{"compound": "HfCuKS3", "space_group": "Cmcm", "method": "r2SCAN meta-GGA", "mean Bader atomic volume of potassium [Å³]": 20.3, "mean Bader atomic volume of copper [Å³]": 12.5, "mean Bader atomic volume of hafnium [Å³]": 12.2, "mean Bader atomic volume of sulfur [Å³]": 27.7}
{"compound": "Ni4SrBaGe2", "space_group": "P-6m2", "method": "r2SCAN meta-GGA", "Ba 5p orbital occupancy per atom": 6.0, "mean energy of the filled barium 5p states measured from the Fermi level [eV]": -13.99, "Ni 3d orbital occupancy per atom": 9.0, "mean energy of the filled nickel 3d states measured from the Fermi level [eV]": -1.84, "Ge 4s orbital occupancy per atom": 1.5, "mean energy of the filled germanium 4s states measured from the Fermi level [eV]": -9.36}
{"compound": "α-VBiPbO5", "method": "r2SCAN meta-GGA", "Bader partial charge averaged over Pb sites [e]": 1.50, "Bader partial charge averaged over Bi sites [e]": 1.96, "Bader partial charge averaged over V sites [e]": 2.24, "Bader partial charge averaged over O sites [e]": -1.14}
{"compound": "GdGa3(BO3)4", "space_group": "R32", "method": "r2SCAN meta-GGA", "μ_0M_s [T]": 0.42}
{"compound": "InScF4", "space_group": "C2/c", "method": "HSE06 hybrid DFT", "computed smallest direct gap [eV]": 3.78, "computed fundamental gap including spin–orbit effects [eV]": 3.66}
{"compound": "GaIrZr", "space_group": "Pnma", "method": "r2SCAN meta-GGA", "interband imaginary permittivity ε″ at 0.5 eV": 59, "interband imaginary permittivity ε″ at 0.75 eV": 45, "interband imaginary permittivity ε″ at 1 eV": 42, "interband imaginary permittivity ε″ at 1.25 eV": 32, "interband imaginary permittivity ε″ at 1.5 eV": 25, "interband imaginary permittivity ε″ at 2 eV": 17}
{"compound": "Re2CoRa4O12", "space_group": "R-3m", "method": "HSE06 hybrid DFT", "max abs(m) in Co atomic spheres [Bohr magnetons]": 2.69}
{"compound": "Cr3RuN", "space_group": "Pm-3m", "method": "r2SCAN meta-GGA", "magnetic moment [Bohr magnetons per atom]": 0.0}